Simulation summary

scission of surface-bound SiH(CH₃)₃ into surface-bound SiH(CH₃)₂ and CH₃ on Co(0001); RPBE//rev-vdW-DF2 (remark: not checked against measurements); Δ_rE for separately adsorbed species: -0.32 eV
an extra Mo atom in amorphous TiSi, relaxed from the largest voids, mean over sites; r2SCAN (remark: a learned potential made the glass); Bader charge of Mo at its equilibrium site: -0.25 e; V_Bader(Mo) at the energy minimum: 17.0 Å^3; μ(Mo) at the equilibrium site: 0.0 μB; separation of the molybdenum atom from its closest neighbor in the relaxed state: 2.39 Å
gas-phase abstraction Ru(CH2CHCHCH2)(PhEt) + CH3 → Ru(cyclo[C(CHCH3)CHCHCHCHCH])(CH2CHCHCH2) + CH4, PhEt: ethylbenzene; transition-state theory with Eckart tunneling on ωB97M-V//ωB97X-D3(BJ) (remark: not checked against measurements); high-pressure-limit log₁₀(reaction efficiency per collision) at 100 °C: -8.9; high-pressure-limit log₁₀(reaction efficiency per collision) at 200 °C: -8.0; high-pressure-limit log₁₀(reaction efficiency per collision) at 300 °C: -7.4; high-pressure-limit log₁₀(reaction efficiency per collision) at 400 °C: -6.9
Σ51 (117)[1-10] symmetric tilt grain boundary in CsCl-type NiAl; r2SCAN (remark: not checked against measurements); excess energy of the grain boundary per unit area: 1.142 J/m2; area-normalized excess volume: 0.28 Å